Q: What does r2SCAN with semicore states give for amorphous In-Ga-Zn-O (In:Ga:Zn = 2:1:2) (without defects) (remark: such values missed their lab check, which had only other elements; a learned potential made the glass)?
A: The ¹¹⁵In C_Q magnitude averaged over sites and over 7 quenched models is 216 MHz, the ¹¹⁵In NMR quadrupolar coupling C_Q (mean absolute value, minimum over 7 melt-quench models) is 207 MHz, the highest per-sample mean magnitude of the ¹¹⁵In nuclear quadrupole coupling constant C_Q across 7 quenched samples is 228 MHz and the 1σ spread in mean magnitude of C_Q for ¹¹⁵In between 7 independently quenched samples is 9 MHz.

Task: estimate the RPBE//rev-vdW-DF2 result for the reaction Ir(hfac)(CO)2* → Ir(CO)2* + hfac* on Ir(211) precovered with 5.5 CH3 per nm² (1.82 nm² cell, hfac: hexafluoroacetylacetonate).
Answer: transition-state energy referenced to the vapour-phase reactant 1.20 eV and ΔE_a,app (covered − clean), with gas-phase reference states 2.76 eV

Task: estimate the r2SCAN+rVV10 result for a surface F atom (bonded to Al; 0.1 Å below the adsorbate-free surface's top heavy atom; one of 4 alike) beside intact adsorbed BCl3 on AlN(0001), with three F for every four top Al atoms (coverage 1.00 per nm²) (remark: the slab has an unscreened polarization field; a bond of the surface opens).
Answer: d(F–Al) 1.65 angstrom

Task: estimate the ωB97M-V/SMD//B3LYP-D4 result for the Si-C bond-breaking step in wet etching of low-k SiCOH (modeled by the Si(OH)3-CH3 cluster) by aqueous HF2⁻ (2 extra explicit H2O, [etchant] = 1 M, associative pathway) (remark: this method missed its lab check; the change with temperature is unreliable).
Answer: Δ‡G at 80 °C (greatest increase from the reactants or any preceding local minimum) 159.3 kJ mol⁻¹ and log10 of the per-bond transition state theory rate in s⁻¹ at 80 °C in 1 M etchant -10.7

Q: What does r2SCAN+rVV10 give for a shorted capacitor of wurtzite ZnO (0001) between N-ended ZrN(111) electrodes (8 cation planes thick, rock-salt ZrN strained to fit the film, abrupt single-domain model) (remark: the same calculation in HSE06 missed its lab check; carriers spilled into the film in r2SCAN+rVV10, so barriers and fields reflect a pinned band edge, not the interface)?
A: The conduction-band offset from the electrode Fermi level (P away from the interface) is 1.41 eV, the electron barrier height for polarization directed toward the interface is -0.04 eV, the p-type Schottky barrier with polarisation pointing away from the interface is -0.21 eV and the φ_Bp at the interface where P points from the film into the electrode is 1.23 eV.

Q: What does RPBE//r2SCAN+rVV10 give for the InP(110) surface carrying 8.2 adsorbed oxygen atoms per nm², with no adsorbates beforehand (simulation cell with a 1.47 nm² cross-section parallel to the surface) (remark: a rebuilt layer, which a real surface needn't reach; r2SCAN+rVV10 missed its lab check on level shifts)?
A: The vacuum potential energy step change from the unmodified surface, relative to the deep-slab potential is 0.10 eV.

Q: What does PBEsol on HSE06 geometries give for a Si_{La}-Sr_{La} pair in hexagonal lanthanum oxide (P-3m1, #164) (charge +1, spin 1/2, about C1 symmetry, nucleus: La with 7 O at 2.33 to 2.69 Å, 2.61 Å from the atom with the most spin) (remark: a lower, rearranged state exists; the isotropic part lacks core polarization)?
A: The ¹³⁹La isotropic hyperfine coupling constant is -16.4 MHz and the lanthanum-139 axial hyperfine parameter b (with A∥ = a + 2b) is 28.8 MHz.

Task: estimate the HSE06 on r2SCAN geometries result for an H atom (of a hydroxyl; nearest O at 0.993 and 2.90 Å; its O has Zn at 2.03 Å (which has 4 O), Zn at 2.07 Å (5 O), Zn at 2.24 Å (4 O)) at interstitial H (charge -1; as a hydroxyl; nearest metals Zn at 2.2 Å, Zn at 2.3 Å, Zn at 2.3 Å, Zn at 2.4 Å and Zn at 2.5 Å) in amorphous gallium zinc oxide with an atomic Ga:Zn ratio of 1:5 (remark: such values missed their lab check, which had only other elements; a learned potential made the glass; it may ionize in a larger cell; metals trap two of the electrons, and in HSE06 such forms are almost never as stable as charge +1).
Answer: C_Q(²H) 0.223 MHz and quadrupole asymmetry parameter η 0.06

Task: estimate the hybrid DFT (HSE06) result for interstitial hydrogen close to the interface between SiO2 and GaN(1-100) (5.3 Å deep on the GaN side of interface 1, q = +1 bonds to 1 N, q = -1 bonds to 3 Ga) (remark: one site in one model; its depth differs with its charge; this method missed its lab check; includes rebonding).
Answer: ΔQ = (Σ m_i ΔR_i²)^½ between charge states +1 and -1 7.5 amu^½ Å

Task: estimate the rev-vdW-DF2 result for solid Ga(C19H36N3)Cl2 (C19H36N3 has SMILES CC(C)N(C(=NC1CCCCC1)[N-]C1CCCCC1)C(C)C) (molecular crystal, space group C2/c, 2 formula units per primitive cell, hypothetical packing copied from the Al analogue) (remark: this method missed its lab check on differences between like compounds; this functional's sublimation energies depend on the pseudopotentials).
Answer: energy of sublimation in the static-lattice approximation 158.4 kJ mol⁻¹, enthalpy of sublimation at 298 K, estimated as the static sublimation energy minus 2RT 153.5 kJ mol⁻¹, cohesive energy of the crystal relative to unrelaxed molecules 163.9 kJ mol⁻¹ and ΔE_relax (isolated molecule, crystal geometry → optimized geometry) -5.5 kJ mol⁻¹

Q: What does r2SCAN on HSE06 geometries give for a Mg_{Ga}-Mn_{Ga} pair in gallium nitride (GaN) (charge -1, spin 2, about Cs symmetry, nucleus: Ga with 4 N at 1.92 to 1.96 Å, 3.18 Å from the atom with the most spin, mean of 2 alike) (remark: the isotropic part lacks core polarization; in a test radical the isotropic part was over 25% off the all-electron value)?
A: The A_iso(⁶⁹Ga) is 31.0 MHz and the anisotropic part (A∥ − a_iso)/2 of the ⁶⁹Ga hyperfine interaction is 1.71 MHz.

Task: estimate the PBEsol ΔSCF on r2SCAN+rVV10 geometries result for a Cl atom (in Cl3OW; bonded to W, and to 2 Mo of the surface) of reacted WOCl4 (split into Cl3OW (on Mo) and Cl (on Mo)) on adsorbate-free Mo (110) facet (adsorption density 0.89 nm⁻²) (remark: its lab check passed, but had no case like this; other products may be lower).
Answer: Cl 2p3/2 binding energy (referenced to the Fermi level, calibrated to one measured line) 199.81 eV

Q: What does PBEsol with a finer k-mesh on r2SCAN+rVV10 geometries give for a shorted capacitor of wurtzite Al0.67Sc0.33N (0001) on Pt(111) and under Nb-ended NbN(111) (8 cation planes thick, ordered alloy with zigzag chains of the rarer cation, fcc Pt and rock-salt NbN strained to fit the film, abrupt single-domain model, at the top electrode) (remark: the same calculation in r2SCAN+rVV10 missed its lab check; the top electrode is strained by up to 5.0%; a band edge is near the Fermi level in r2SCAN+rVV10, so carriers may spill into the film; includes any change in the interface's bonding)?
A: The n-type SBH difference between polarization states (away from minus toward the electrode) is 0.95 eV.

Q: What does RPBE//r2SCAN+rVV10 give for the reaction Zr(OCH3)3* + F* → Zr vacancy + ZrF(OCH3)3(g) at a top Zr atom (originally bonded to 6 F) on ZrF4 (amorphous) (simulation cell with a 1.39 nm² cross-section parallel to the surface) (remark: not checked against measurements; a state may be metastable; one site of one small amorphous model)?
A: The desorption energy (E_des) of the etch product is 1.45 eV.

Q: What does r2SCAN+rVV10 give for a C atom (in C12H21O5Ti; bonded to 3 C and Ti; C-C 1.38 to 1.52 Å, C-Ti 2.65 Å; one of 2 alike) of the adsorbed product of the step O-Ti(C5Me5)(OMe)2* + O3 → O-Ti(OMe)2(C5Me5O3)* (earlier: Ti(C5Me5)(OMe)3 binds at O-H and loses OMe as MeOH) on α-cristobalite SiO2(101) with 4.9 single silanols per nm² (coverage 0.61 per nm²) (remark: the product may have lower forms)?
A: The vertical offset Δz from the highest non-H atom of the pre-adsorption surface is 3.1 angstrom.

Q: What does rev-vdW-DF2 give for the decomposition of SiHCl3* to SiCl3* + H* over silicon-terminated NbSi2(10-12) with preadsorbed fluorine (16.3 atoms/nm²) (1.53 nm² of surface per periodic cell) (remark: this method missed its lab check on clean surfaces' barriers; the layer has a lower arrangement that the search missed; the barrier may be too high, as the path starts above the reactants' lowest state; the surface itself rearranges; the layer rearranges into a higher form than its reference, and a lower one may exist; may include a further rebuilding of the surface)?
A: The transition-state energy referenced to the vapour-phase reactant is 3.14 eV.